Simulation summary

Within Boltzmann equation in PET-MAD, on a structure that the potential relaxed and DFT didn't, BeSe (F4̄3m) (temperature: 300, grain: 20) is found to have a mean lattice thermal conductivity at 300 K by the Boltzmann equation in a learned potential of 103.67 W/(m K), a lattice thermal conductivity in its best direction at 300 K by the Boltzmann equation in a learned potential of 103.67 W/(m K), a lattice thermal conductivity in its worst direction at 300 K by the Boltzmann equation in a learned potential of 103.67 W/(m K), a ratio of the best direction's lattice thermal conductivity to the worst's at 300 K by the Boltzmann equation in a learned potential of 1.00, a mean lattice thermal conductivity with one isotope of each element at 300 K by the Boltzmann equation in a learned potential of 244.09 W/(m K) and a mean width of the phonons, as a share of their frequency, at 300 K by the Boltzmann equation in a learned potential of 0.18 %.
Cs₂Cr₃Te₄ (C2/c) was studied in HSE06 hybrid DFT, where its calculated least direct gap equals 1.61 eV.